Calculated properties

Calculations on the cesium mercury tin sulfide Cs2HgSnS4 (C2) with PET-OMat-S (machine-learned potential) yield a lowest zone-centre optic mode frequency (negative when imaginary) of 33.67 cm-1.
With DFT-PBEsol, we obtain for the tantalum tungsten molybdenum carbide TaWMo2C4 (P3m1) a lowest zone-centre optic mode frequency (negative when imaginary) of 117.4 cm-1, a phonon-limited basal-plane resistivity at 300 K of 19.39 μΩ cm, a phonon-induced electrical resistivity in the c direction at 300 K of 48.90 μΩ cm, a dimensionless electron–phonon coupling λel-ph of 0.330 and an electronic mean free path at T = 300 K of 8.120 nm.
Calculations on the barium silver bromide BaAgBr6 (R-3m) with PET-MAD-S 1.6 (machine-learned potential) yield a lowest zone-centre optic mode frequency (negative when imaginary) of -52.70 cm-1.
With DFT-PBEsol, we obtain for KNaS (P4/nmm) a lowest zone-centre optic mode frequency (negative when imaginary) of 86.95 cm-1, a mean high-frequency relative permittivity of 3.375, an orientationally averaged refractive index in the long-wavelength limit of 1.837 and a linear birefringence (e-ray index minus o-ray index) of 0.003.